Relaxed structures from a DFT study of a Ga vacancy near the interface of Al2O3 on In0.5Ga0.5As(110)

They can include metastable forms and reference structures, such as a clean host or a free molecule. Learned potentials proposed many of the starting structures, and made any amorphous part.

A periodic cell (Al60As54Ga29H4In24O90, charge +1), relaxed in r2SCAN:
261
Lattice="11.849 0 0 0 12.4576 0 0.4713 -0.3127 30.4117" pbc="T T T"
As 1.591 4.125 0.15
As 1.571 8.237 0.188
As 7.321 8.281 0.162
As 1.573 12.425 0.331
As 7.794 4.173 0.431
Ga 3.031 6.191 0.487
Ga 9.041 1.927 0.633
Ga 8.867 6.484 0.652
Ga 8.897 10.056 0.706
As 7.689 12.305 0.782
Ga 2.686 2.087 0.875
Ga 2.673 10.294 0.85
H 8.488 12.318 2.069
In 0.157 4.131 2.358
In 0.216 8.224 2.435
In 6.006 8.207 2.446
In 6.059 4.164 2.466
In 0.103 12.35 2.512
As 10.43 2.028 2.636
As 4.395 2.115 2.621
As 4.375 6.162 2.578
As 10.381 6.207 2.567
As 4.349 10.249 2.635
As 10.38 10.238 2.646
In 5.785 12.395 2.663
Ga 8.929 2 4.635
As 1.625 4.105 4.582
As 7.593 4.088 4.601
Ga 8.96 6.173 4.628
As 1.676 8.205 4.621
As 7.552 8.223 4.592
As 1.659 12.379 4.649
Ga 2.992 2.037 4.689
Ga 3.057 6.141 4.654
Ga 3.003 10.291 4.719
Ga 8.918 10.292 4.651
As 7.532 12.381 4.651
As 10.293 1.981 6.71
In 5.974 4.069 6.672
In 11.878 4.074 6.666
As 4.373 6.131 6.739
As 10.282 6.149 6.722
In 5.974 8.207 6.699
In 11.888 8.215 6.662
As 10.286 10.291 6.71
In 5.954 12.375 6.74
In 11.891 12.363 6.716
As 4.359 1.999 6.756
As 4.375 10.289 6.773
Ga 8.873 1.978 8.736
Ga 2.958 1.984 8.806
As 1.593 4.051 8.79
As 7.554 4.062 8.771
Ga 2.98 6.128 8.782
Ga 8.924 6.142 8.799
As 1.624 8.207 8.757
As 7.545 8.21 8.811
Ga 2.986 10.284 8.827
Ga 8.932 10.277 8.776
As 7.554 12.346 8.808
As 1.603 12.363 8.834
In 5.905 -0.088 10.838
As 10.229 1.951 10.831
In 5.917 4.004 10.81
As 4.361 6.107 10.84
In 11.905 8.203 10.85
As 10.286 10.276 10.841
As 4.304 1.959 10.888
In 11.884 4.032 10.912
As 10.299 6.115 10.875
In 5.952 8.202 10.914
As 4.329 10.284 10.92
In 11.907 12.338 10.967
As 7.48 -0.041 12.943
As 7.503 3.97 12.919
Ga 3.023 6.074 12.91
Ga 8.932 6.053 12.936
As 1.686 8.185 12.906
Ga 8.911 10.33 12.886
Ga 3.009 1.915 13.007
As 9.017 1.953 12.997
As 1.636 3.974 13.004
As 7.586 8.177 12.984
Ga 2.999 10.313 13.025
As 1.532 -0.068 13.149
In 11.763 8.221 14.818
As 10.344 10.454 14.841
As 10.357 5.93 14.951
As 4.379 6.056 14.97
As 4.476 10.267 15.047
As 4.412 1.922 15.136
In 11.923 3.745 15.142
In 5.988 8.126 15.075
In 11.594 0.449 15.185
In 6.023 3.961 15.168
In 6.173 -0.072 15.318
Ga 2.558 6.305 16.638
Ga 2.726 9.954 16.771
As 8.068 3.684 16.884
Ga 8.995 10.192 16.87
Ga 9.011 5.942 17.031
As 1.638 12.232 16.992
Ga 2.845 1.929 17.053
As 1.072 8.17 17.068
As 7.615 8.02 17.167
As 7.924 -0.055 17.334
As 1.506 4.127 17.331
Ga 9.89 1.586 17.391
H 7.358 3.552 18.224
O 3.551 6.654 18.238
H 3.48 9.494 18.192
O 10.4 10.01 18.265
O 10.896 2.826 18.492
O 10.005 5.532 18.844
O 3.472 1.471 18.916
O 10.547 0.508 19.028
O 5.046 4.122 19.098
Al 11.401 4.468 19.132
Al 11.071 11.351 19.19
Al 2.178 0.154 19.323
Al 3.878 5.376 19.381
Al 3.892 8.005 19.356
O 5.299 9.11 19.55
Al 7.106 8.489 19.614
Al 9.805 9.135 19.713
O 8.119 9.92 19.664
O 8.83 7.695 19.845
O 0.852 11.2 19.789
Al 11.24 1.852 20.014
Al 4.077 2.75 19.98
O 6.341 11.641 20.028
O 2.853 4.164 20.21
Al 9.046 6.062 20.24
O 3.292 11.28 20.205
O 1.173 1.387 20.288
O 2.326 8.377 20.297
O 5.988 2.354 20.419
Al 6.293 4.073 20.369
O 0.725 5.705 20.385
O 4.609 6.655 20.385
Al 4.961 10.654 20.357
O 7.398 5.429 20.487
Al 1.971 10.112 20.544
O 11.338 8.573 20.654
O 10.136 10.785 20.745
Al 6.372 0.729 20.772
O 10.977 3.623 20.76
Al 8.173 11.239 20.758
Al 0.835 7.414 20.862
O 8.11 0.573 21.098
O 6.786 7.993 21.388
Al 1.72 4.653 21.481
Al 5.943 6.408 21.548
O 10.72 1.206 21.692
O 3.604 2.198 21.666
Al 1.92 1.823 21.815
O 5.455 4.594 21.856
O 9.868 5.967 21.862
Al 11.248 9.986 21.962
O 5.282 0.436 22.069
O 5.048 10.218 22.11
Al 9.062 1.445 22.243
O 1.258 9.985 22.157
Al 10.244 4.24 22.255
O 7.815 10.533 22.386
O 1.192 3.244 22.517
O 8.785 3.176 22.614
Al 6.528 9.284 22.553
O 2.674 5.486 22.7
O 0.614 7.097 22.682
O 1.471 0.533 22.969
Al 4.865 2.001 22.997
Al 10.676 7.186 22.993
Al 11.524 0.449 23.071
O 5.212 6.666 23.125
O 10.471 8.915 23.161
Al 4.803 11.633 23.245
Al 4.377 5.08 23.323
O 11.089 11.27 23.291
O 8.987 0.471 23.719
O 11.175 4.424 23.727
Al 2.01 9.697 23.728
O 2.929 8.215 23.832
O 6.491 1.993 23.885
Al 2.004 6.656 23.903
O 4.324 3.46 24.029
Al 8 11.422 23.953
Al 7.629 3.334 24.116
O 3.261 10.919 24.144
O 4.132 0.764 24.152
O 6.191 8.771 24.182
O 6.3 11.717 24.192
Al 0.511 3.038 24.308
O 11.228 1.597 24.37
Al 4.571 7.695 24.392
Al 2.393 0.611 24.499
O 6.939 4.788 24.642
O 10.17 6.755 24.619
Al 10.754 10.065 24.589
O 3.657 6.06 24.901
O 0.733 9.711 24.913
O 8.899 10.295 24.948
O 2.111 2.287 24.957
Al 9.549 1.317 25.237
Al 6.032 0.688 25.288
O 8.859 2.958 25.349
Al 11.276 5.377 25.268
O 0.952 6.436 25.384
Al 3.739 2.852 25.576
O 12.13 3.88 25.868
Al 6.596 8.551 25.901
O 2.098 -0.158 26.046
O 7.756 0.502 25.963
Al 3.368 11.067 25.98
O 7.565 7.052 26.064
O 4.859 8.223 26.116
Al 9.316 7.076 26.155
O 5.039 1.841 26.339
Al 6.885 5.356 26.277
O 4.974 11.526 26.312
O 10.807 10.362 26.362
Al 3.822 5.659 26.641
O 3.028 4.038 26.742
O 10.239 5.691 26.763
O 2.555 9.754 26.827
Al 0.685 9.987 26.768
Al 9.021 10.141 26.782
O 10.128 1.462 26.886
O 7.173 9.866 26.924
O 5.413 5.484 27.082
Al 1.218 6.864 27.136
Al 9.023 3.095 27.155
Al 1.358 3.713 27.27
O 9.486 8.413 27.287
O 2.936 7.01 27.427
O 7.77 4.356 27.47
Al 3.777 8.608 27.508
O 12.18 8.318 27.583
Al 7.953 0.383 27.73
Al 5.796 10.778 27.699
Al 1.788 0.358 27.82
O 0.977 2.011 27.821
O 0.777 5.322 27.953
O 0.523 11.499 27.96
O 9.112 11.509 27.977
Al 4.982 1.252 28.092
O 6.315 -0.076 28.306
O 3.418 0.582 28.279
Al 11.119 1.898 28.259
O 8.066 2.038 28.265
O 10.435 3.55 28.325
Al 10.891 5.252 28.358
O 4.774 9.622 28.477
Al 10.698 8.29 28.629
Al 6.967 3.37 28.831
Al 10.752 11.519 28.798
O 5.444 2.629 29.01
O 10.52 6.642 29.361
O 10.708 0.749 29.515
O 10.592 9.847 29.501
H 4.573 5.885 29.753

A periodic cell (Al60As54Ga29H4In24O90, charge +1), relaxed in r2SCAN:
261
Lattice="11.849 0 0 0 12.4576 0 0.4713 -0.3127 30.4117" pbc="T T T"
As 1.611 4.116 0.134
As 1.575 8.222 0.172
As 7.32 8.259 0.167
As 1.58 12.431 0.308
As 7.787 4.147 0.434
Ga 3.045 6.184 0.474
Ga 9.033 1.903 0.653
Ga 8.859 6.458 0.661
Ga 8.893 10.026 0.732
Ga 2.688 10.29 0.783
As 7.692 12.281 0.815
Ga 2.718 2.083 0.855
H 8.502 12.298 2.096
In 0.175 4.119 2.345
In 0.228 8.214 2.425
In 6.016 8.2 2.448
In 6.067 4.156 2.477
In 0.113 12.348 2.49
As 10.44 2.024 2.641
As 4.412 2.105 2.618
As 4.386 6.157 2.567
As 10.394 6.194 2.559
As 4.362 10.249 2.568
As 10.396 10.231 2.655
In 5.803 12.386 2.702
As 1.649 4.1 4.565
As 7.603 4.086 4.605
Ga 3.074 6.139 4.641
Ga 8.981 6.157 4.624
As 1.693 8.208 4.605
As 7.584 8.222 4.577
Ga 3.026 10.293 4.641
As 1.679 12.381 4.615
Ga 3.019 2.031 4.684
Ga 8.951 2.004 4.657
Ga 8.947 10.294 4.672
As 7.554 12.383 4.692
In 11.89 8.214 6.636
In 11.929 -0.065 6.692
As 10.308 1.992 6.728
In 6.012 4.074 6.701
In 11.918 4.058 6.659
As 4.399 6.141 6.719
As 10.315 6.136 6.703
In 6.001 8.211 6.673
As 4.413 10.312 6.67
As 10.317 10.319 6.731
In 6.012 -0.064 6.817
As 4.395 2.005 6.753
Ga 2.958 10.262 8.645
As 1.613 8.203 8.73
As 7.617 8.21 8.749
As 1.626 -0.073 8.81
Ga 3.025 1.992 8.821
As 1.638 4.05 8.775
As 7.608 4.059 8.779
Ga 3.005 6.119 8.756
Ga 8.978 6.12 8.8
Ga 8.949 10.305 8.799
As 7.621 -0.051 8.897
Ga 9.056 2.02 8.891
As 4.375 10.234 10.619
As 4.406 6.106 10.796
As 10.393 6.122 10.849
In 6.008 8.163 10.807
In 11.894 8.261 10.84
In 11.848 0.011 10.902
As 4.424 2.038 10.9
In 11.891 3.937 10.874
In 6.11 4.073 10.929
As 10.249 10.349 10.897
In 5.89 12.341 10.87
As 10.135 2.025 11.087
Ga 3.082 10.232 12.672
Ga 3.062 6.087 12.844
As 1.72 -0.115 12.907
Ga 9.084 6.008 12.95
As 7.612 7.985 12.889
As 1.706 8.201 12.866
Ga 8.808 10.114 12.926
Ga 3.092 1.97 12.989
As 1.693 4.027 12.96
As 7.756 3.958 12.953
As 6.816 11.679 13.29
As 4.872 10.401 14.382
In 11.82 -0.022 14.877
As 4.427 6.131 14.897
As 10.256 10.321 14.872
As 10.247 2.024 14.989
As 10.516 6.197 15.025
In 6.074 8.127 14.991
In 12.007 8.393 14.995
In 11.956 3.969 15.074
In 6.169 4.122 15.054
As 4.459 2.117 15.156
In 6.48 0.489 15.562
Ga 3.457 10.7 16.51
Ga 2.721 6.452 16.637
As 1.734 -0.014 16.849
As 1.908 8.768 16.886
Ga 8.922 10.254 16.933
As 7.953 3.84 17.025
Ga 9.039 6.021 16.992
Ga 2.823 2.157 17.057
As 7.578 8.073 17.16
As 1.498 4.353 17.286
Ga 9.91 1.699 17.384
As 7.971 0.028 17.576
H 4.541 10.844 17.643
H 7.051 4.175 18.2
O 3.571 6.597 18.332
O 10.348 9.97 18.284
O 10.974 2.864 18.545
O 3.423 1.474 18.907
O 10.001 5.548 18.904
O 10.612 0.516 18.987
O 4.975 4.061 19.17
Al 11.397 4.498 19.194
Al 10.996 11.331 19.204
Al 2.139 0.139 19.262
Al 3.778 5.27 19.441
Al 3.836 7.84 19.549
O 5.128 9.034 19.526
Al 7.029 8.441 19.605
Al 9.736 9.092 19.723
O 8.05 9.868 19.68
O 0.811 11.181 19.684
O 8.748 7.656 19.874
Al 11.251 1.843 20.029
Al 4.034 2.681 20.028
O 6.28 11.56 20.083
O 3.216 11.234 20.158
O 1.162 1.335 20.31
O 2.759 4.067 20.263
Al 8.993 6.026 20.273
O 2.26 8.338 20.32
Al 4.87 10.601 20.327
O 5.954 2.292 20.431
Al 6.249 4.009 20.415
O 0.701 5.685 20.421
O 4.494 6.514 20.534
Al 1.882 10.09 20.497
O 7.34 5.389 20.554
O 11.286 8.536 20.652
O 10.081 10.754 20.748
Al 6.324 0.669 20.786
O 10.984 3.613 20.824
Al 8.089 11.188 20.772
Al 0.776 7.382 20.926
O 8.06 0.514 21.122
O 6.665 7.955 21.372
Al 1.646 4.587 21.535
Al 5.915 6.323 21.611
O 10.686 1.162 21.693
O 3.572 2.144 21.71
Al 1.892 1.761 21.845
O 5.427 4.499 21.923
O 9.811 5.932 21.902
Al 11.18 9.947 21.971
O 5.24 0.396 22.093
O 1.196 9.964 22.13
O 4.966 10.175 22.097
Al 9.027 1.392 22.249
Al 10.198 4.202 22.295
O 7.758 10.469 22.398
O 8.747 3.124 22.63
O 1.155 3.17 22.57
Al 6.446 9.248 22.552
O 2.612 5.43 22.739
O 0.558 7.067 22.724
O 1.431 0.474 22.997
Al 4.831 1.958 23.035
Al 10.617 7.143 23.032
Al 11.482 0.406 23.082
O 5.191 6.587 23.187
O 10.413 8.873 23.166
O 11.035 11.227 23.297
Al 4.752 11.587 23.251
Al 4.319 5.019 23.36
O 8.943 0.419 23.727
Al 1.96 9.658 23.709
O 11.139 4.386 23.76
O 2.883 8.172 23.825
O 6.451 1.942 23.916
Al 1.958 6.611 23.941
Al 7.952 11.369 23.962
Al 7.592 3.278 24.135
O 4.278 3.409 24.079
O 3.213 10.87 24.149
O 4.092 0.713 24.183
O 6.127 8.731 24.184
O 6.251 11.66 24.2
Al 0.47 2.983 24.345
O 11.183 1.546 24.388
Al 4.518 7.648 24.414
Al 2.351 0.558 24.529
Al 10.707 10.02 24.598
O 6.932 4.745 24.657
O 10.129 6.719 24.657
O 3.589 6.024 24.929
O 0.69 9.667 24.905
O 2.067 2.228 25
O 8.852 10.244 24.96
Al 5.985 0.624 25.309
Al 9.502 1.257 25.252
Al 11.235 5.332 25.303
O 8.822 2.9 25.367
O 0.904 6.395 25.416
Al 3.696 2.793 25.62
O 12.09 3.832 25.902
Al 6.55 8.511 25.904
O 7.717 0.438 25.976
Al 3.328 11.008 25.987
O 2.056 -0.221 26.07
O 7.52 7.013 26.079
O 4.814 8.181 26.134
Al 9.269 7.032 26.187
Al 6.851 5.31 26.288
O 4.934 11.473 26.323
O 5.014 1.793 26.366
O 10.766 10.314 26.366
Al 3.775 5.609 26.663
O 2.987 3.988 26.775
O 10.188 5.642 26.79
O 2.514 9.697 26.833
Al 0.645 9.943 26.771
Al 8.979 10.095 26.795
O 10.084 1.401 26.902
O 7.129 9.819 26.935
O 5.372 5.43 27.079
Al 8.983 3.046 27.17
Al 1.178 6.821 27.167
Al 1.319 3.665 27.308
O 9.444 8.373 27.313
O 7.73 4.308 27.487
O 2.897 6.961 27.454
Al 3.733 8.561 27.531
O 12.139 8.279 27.595
Al 7.921 0.332 27.745
Al 5.756 10.732 27.713
O 0.941 1.958 27.844
Al 1.755 0.302 27.854
O 0.733 5.279 27.978
O 0.484 11.445 27.973
O 9.075 11.456 27.996
Al 4.958 1.208 28.114
O 6.281 -0.126 28.321
O 3.393 0.542 28.278
Al 11.082 1.844 28.267
O 8.025 1.988 28.278
O 10.399 3.496 28.337
Al 10.847 5.202 28.38
O 4.725 9.585 28.499
Al 10.662 8.251 28.647
Al 10.717 11.473 28.814
Al 6.936 3.325 28.853
O 5.415 2.578 29.047
O 10.496 6.602 29.376
O 10.679 0.701 29.529
O 10.571 9.807 29.522
H 4.591 5.882 29.742

A periodic cell (Al60As54Ga29H4In24O90, charge +1), relaxed in r2SCAN:
261
Lattice="11.849 0 0 0 12.4576 0 0.4713 -0.3127 30.4117" pbc="T T T"
As 1.632 4.105 0.148
As 1.613 8.209 0.187
As 7.346 8.26 0.178
As 1.61 12.408 0.314
As 7.812 4.149 0.437
Ga 3.077 6.164 0.487
Ga 9.061 1.905 0.65
Ga 8.887 6.461 0.669
Ga 8.918 10.036 0.725
Ga 2.716 10.275 0.82
As 7.711 12.283 0.797
Ga 2.735 2.066 0.865
H 8.513 12.297 2.083
In 0.202 4.106 2.36
In 0.257 8.198 2.435
In 6.103 4.141 2.493
In 6.046 8.184 2.465
In 0.145 12.333 2.498
As 10.467 2.009 2.643
As 4.439 2.093 2.624
As 4.417 6.138 2.583
As 10.421 6.182 2.569
As 4.39 10.229 2.61
As 10.424 10.218 2.647
In 5.827 12.371 2.695
As 1.671 4.079 4.585
As 7.641 4.064 4.625
Ga 9.02 6.139 4.646
As 1.722 8.179 4.62
As 7.611 8.195 4.595
As 1.71 12.36 4.625
Ga 3.046 2.013 4.694
Ga 8.981 1.976 4.661
Ga 3.106 6.111 4.66
Ga 3.05 10.266 4.688
Ga 8.976 10.266 4.662
As 7.585 12.357 4.679
As 10.337 1.964 6.739
In 6.051 4.041 6.725
In 11.944 4.033 6.687
As 4.429 6.102 6.74
As 10.344 6.117 6.737
In 6.03 8.179 6.698
In 11.942 8.186 6.671
As 4.438 10.272 6.723
As 10.351 10.279 6.715
In 0.103 12.358 6.694
As 4.421 1.985 6.761
In 6.02 12.36 6.784
Ga 3.062 1.96 8.841
As 1.651 4.014 8.813
As 7.623 4.012 8.824
Ga 3.039 6.074 8.785
Ga 8.979 6.089 8.822
As 1.687 8.18 8.76
As 7.623 8.18 8.784
Ga 3.047 10.256 8.761
Ga 8.979 10.269 8.774
As 1.683 12.35 8.791
Ga 9.031 1.933 8.867
As 7.615 12.344 8.851
In 11.889 -0.031 10.845
As 4.421 6.08 10.836
In 11.938 8.172 10.834
As 4.442 10.275 10.782
As 10.351 10.282 10.826
As 4.447 1.943 10.911
In 11.861 3.915 10.901
As 10.346 6.096 10.898
In 6.009 8.158 10.855
In 6.075 4.003 10.952
In 6.089 12.316 11.015
As 10.153 1.937 11.056
Ga 3.083 10.242 12.815
Ga 8.854 10.329 12.8
As 1.7 -0.123 12.906
Ga 3.064 6.047 12.887
As 1.722 8.168 12.878
As 7.589 8.189 12.94
As 7.811 0.114 12.96
Ga 3.089 1.953 12.993
As 1.666 3.993 12.968
As 7.647 4.027 13.033
Ga 8.961 6.082 12.971
As 10.285 10.237 14.78
As 4.507 10.309 14.817
In 11.791 -0.082 14.858
In 11.931 8.231 14.92
As 10.173 1.944 14.984
As 4.396 6.104 14.964
As 10.414 6.087 15.004
In 6.005 8.155 15.029
In 6.158 -0.087 15.091
As 4.448 1.974 15.13
In 11.939 3.915 15.1
In 6.081 4.011 15.135
Ga 2.638 6.43 16.667
Ga 2.974 10.324 16.711
Ga 8.946 10.103 16.831
As 1.59 -0.056 16.91
Ga 2.81 2.064 17.011
Ga 9.038 5.927 17.041
As 7.892 -0.133 17.064
As 7.959 3.714 17.09
As 1.38 8.47 17.106
As 7.572 7.974 17.173
As 1.519 4.289 17.297
Ga 9.897 1.801 17.41
H 3.954 10.421 17.946
O 10.336 10.036 18.247
O 3.58 6.67 18.322
H 7.215 3.941 18.398
O 11.005 2.903 18.539
O 3.411 1.486 18.889
O 10.005 5.564 18.896
O 10.471 0.585 18.991
O 4.977 4.104 19.132
Al 10.986 11.408 19.149
Al 11.432 4.541 19.189
Al 2.125 0.179 19.279
Al 3.79 5.322 19.411
O 5.183 9.072 19.544
Al 3.877 7.889 19.558
Al 7.055 8.479 19.602
O 8.054 9.926 19.641
Al 9.76 9.149 19.693
O 0.783 11.229 19.716
O 8.786 7.712 19.879
Al 11.23 1.89 20.029
Al 4.035 2.718 19.987
O 6.28 11.65 19.97
O 2.776 4.114 20.243
O 3.208 11.312 20.214
O 1.139 1.38 20.302
Al 9.008 6.075 20.267
O 2.304 8.405 20.325
Al 4.881 10.669 20.285
O 5.955 2.331 20.39
Al 6.259 4.051 20.372
O 0.712 5.726 20.402
O 7.354 5.436 20.535
O 4.526 6.546 20.519
Al 1.886 10.147 20.513
O 11.309 8.595 20.631
O 10.08 10.801 20.722
Al 6.33 0.715 20.76
O 10.978 3.652 20.812
Al 8.131 11.224 20.76
Al 0.798 7.436 20.886
O 8.069 0.555 21.083
O 6.703 7.984 21.371
Al 1.667 4.633 21.518
Al 5.945 6.353 21.597
O 10.681 1.201 21.684
O 3.578 2.172 21.676
Al 1.895 1.805 21.827
O 5.452 4.528 21.901
O 9.824 5.972 21.891
Al 11.19 9.994 21.948
O 5.265 0.433 22.073
O 1.2 10.003 22.136
O 5.001 10.231 22.057
Al 9.021 1.431 22.233
Al 10.199 4.242 22.285
O 7.769 10.517 22.376
Al 6.461 9.287 22.53
O 1.168 3.218 22.553
O 8.747 3.163 22.617
O 2.635 5.471 22.719
O 0.578 7.106 22.695
O 1.434 0.517 22.979
Al 4.839 1.994 23.008
Al 10.639 7.186 23.012
Al 11.486 0.446 23.068
O 10.426 8.914 23.145
O 5.213 6.62 23.17
Al 4.764 11.624 23.225
Al 4.341 5.052 23.338
O 11.037 11.268 23.281
O 8.944 0.458 23.709
O 11.144 4.421 23.746
Al 1.974 9.688 23.701
O 2.9 8.205 23.809
O 6.457 1.976 23.899
Al 1.975 6.647 23.92
Al 7.961 11.406 23.95
Al 7.593 3.315 24.123
O 4.284 3.44 24.052
O 3.233 10.898 24.128
O 4.097 0.747 24.151
O 6.138 8.773 24.163
O 6.259 11.694 24.183
Al 0.478 3.021 24.327
O 11.188 1.585 24.373
Al 4.535 7.679 24.396
Al 2.36 0.597 24.506
O 10.15 6.761 24.64
Al 10.72 10.056 24.58
O 6.928 4.776 24.654
O 3.61 6.056 24.912
O 0.702 9.701 24.893
O 8.865 10.279 24.943
O 2.075 2.264 24.983
Al 9.507 1.294 25.236
Al 5.994 0.658 25.292
Al 11.25 5.371 25.285
O 8.826 2.936 25.353
O 0.922 6.43 25.398
Al 3.706 2.829 25.596
O 12.103 3.87 25.883
Al 6.565 8.548 25.883
O 2.071 -0.187 26.045
O 7.728 0.471 25.959
Al 3.344 11.04 25.964
O 7.535 7.049 26.059
O 4.83 8.215 26.113
Al 9.285 7.069 26.169
O 5.018 1.824 26.344
Al 6.863 5.347 26.284
O 4.946 11.511 26.307
O 10.779 10.346 26.351
Al 3.792 5.643 26.647
O 3.002 4.022 26.755
O 10.205 5.679 26.773
O 2.529 9.731 26.815
Al 0.658 9.973 26.757
Al 8.993 10.128 26.78
O 10.095 1.436 26.885
O 7.143 9.854 26.915
O 5.386 5.476 27.078
Al 8.994 3.081 27.156
Al 1.194 6.851 27.152
Al 1.334 3.696 27.284
O 9.458 8.405 27.299
O 2.913 6.995 27.438
O 7.744 4.344 27.482
Al 3.75 8.594 27.511
O 12.155 8.309 27.585
Al 7.933 0.365 27.729
Al 5.769 10.766 27.695
Al 1.768 0.337 27.823
O 0.951 1.991 27.823
O 0.752 5.306 27.964
O 0.499 11.48 27.956
O 9.089 11.489 27.98
Al 4.965 1.242 28.097
O 6.292 -0.092 28.303
O 3.398 0.58 28.267
Al 11.093 1.876 28.25
O 8.04 2.02 28.262
O 10.413 3.529 28.32
Al 10.864 5.234 28.363
O 4.744 9.614 28.478
Al 10.675 8.277 28.634
Al 6.954 3.353 28.849
Al 10.732 11.501 28.801
O 5.43 2.611 29.026
O 10.514 6.629 29.365
O 10.698 0.73 29.514
O 10.587 9.833 29.506
H 4.62 5.861 29.754
